Calculated properties

isolated slab with 6 metal-atom layers built from bulk P42/nmc HfO2 in the (110) orientation, 2 adsorbed NH3 per face per 26 Å² surface unit cell, indices based on a 3.6 × 3.6 × 5.2 Å unit cell by r²SCAN+rVV10 (remark: not checked against measurements; the film left that phase as it relaxed, and what it became depends on the search; the phase may yet survive in DFT; the bare film was held to its symmetry) → energy change from the bare film (per NH3 taken up, negative if favorable) -1.549 eV
isolated slab with 4 metal-atom layers built from bulk P42/nmc ZrO2 in the (110) orientation, 2 adsorbed H2O per face per 26 Å² surface unit cell, indices based on a 3.6 × 3.6 × 5.2 Å unit cell by HSE06 on r²SCAN+rVV10 geometries (remark: the same calculation in r2SCAN+rVV10 missed its lab check; the bare film was held to its symmetry) → energy change from the bare film (per H2O taken up, negative if favorable) -1.753 eV
isolated slab with 2 metal-atom layers built from bulk P42/nmc Hf0.5Zr0.5O2 in the (110) orientation, indexed using lattice parameters 3.6, 3.6 and 5.2 Å, alternating planes of hafnium and zirconium, uptake of 2 H2O per 26 Å² cell on each face by PBEsol on r²SCAN+rVV10 geometries (remark: the same calculation in r2SCAN+rVV10 missed its lab check; the bare film was held to its symmetry) → energy change from the bare film (per H2O taken up, negative if favorable) -2.609 eV